Simulation summary

1. wurtzite GaN (space group P63mc), Fe on Ga's site next to Mg on Ga's site, charge 0, spin 2, about Cs symmetry, nucleus: Ga with 4 N at 1.94 to 1.99 Å, 3.18 Å from the atom with the most spin, mean of 2 alike: r2SCAN on HSE06 geometries CQ(⁶⁹Ga) 13.5 MHz, net spin within the atom's Voronoi cell 0.007 electrons